Relaxed structures from a DFT study of the aqueous cleavage of the Si-N bond of Si(CH3)3-NHSiH3 (a cluster model of SiCN) by H2F3⁻; 3 further explicit waters

They can include metastable forms and fragments. Learned potentials proposed many of the starting structures.

The reactants' complex (3 C, 3 F, 21 H, 1 N, 3 O and 2 Si atoms, charge -1, singlet), relaxed in B3LYP-D4 in a continuum of water:
33
pbc="F F F"
C 0.267 1.11 2.641
Si -0.076 -0.402 1.619
C -1.873 -0.608 1.208
C 0.686 -1.943 2.319
N 0.77 -0.124 0.001
Si 2.465 0.507 -0.035
F -0.61 1.55 -1.504
F -0.101 -1.823 -3.46
F 0.799 -2.457 -1.458
O 0.825 0.796 -3.652
O -2.249 -0.349 -2.48
O -1.81 3.196 0.144
H 1.337 1.217 2.878
H -0.072 2.023 2.128
H -0.28 1.032 3.596
H -2.29 0.313 0.773
H -2.436 -0.841 2.127
H -2.025 -1.432 0.494
H 0.222 -2.175 3.292
H 1.769 -1.823 2.478
H 0.524 -2.803 1.65
H 0.179 0.547 -0.585
H 2.383 1.959 0.21
H 3.222 -0.178 1.032
H 3.016 0.203 -1.368
H 0.363 -2.165 -2.447
H 0.747 -1.026 -0.535
H 0.32 1.158 -2.888
H 0.558 -0.146 -3.67
H -1.713 0.383 -2.094
H -1.571 -0.935 -2.874
H -1.355 2.567 -0.475
H -1.995 2.667 0.933

The products' complex (3 C, 3 F, 21 H, 1 N, 3 O and 2 Si atoms, charge -1, singlet), relaxed in B3LYP-D4 in a continuum of water:
33
pbc="F F F"
C -0.889 -1.821 -3.879
Si -0.783 -0.926 -2.257
C 0.17 0.663 -2.362
C -2.431 -0.726 -1.428
N 0.846 -0.82 1.366
Si 1.721 -1.859 2.554
F 0.106 -1.912 -1.253
F -1.279 0.167 2.437
F 0.972 3.262 1.671
O -1.366 2.306 0.818
O 2.372 1.412 0.629
O 0.313 1.838 3.823
H -1.387 -2.798 -3.762
H -1.474 -1.224 -4.598
H 0.112 -1.987 -4.309
H -0.345 1.367 -3.037
H 1.186 0.493 -2.754
H 0.249 1.138 -1.371
H -2.951 -1.694 -1.338
H -3.069 -0.048 -2.017
H -2.315 -0.296 -0.42
H 0.597 -1.325 0.501
H 2.934 -2.372 1.886
H 2.048 -0.994 3.703
H 0.799 -2.951 2.927
H 1.422 0.012 1.069
H -0.072 -0.427 1.787
H -1.412 1.499 1.385
H -0.51 2.723 1.089
H 2.308 1.51 -0.333
H 1.836 2.179 1.01
H -0.306 1.199 3.396
H 0.599 2.411 3.068
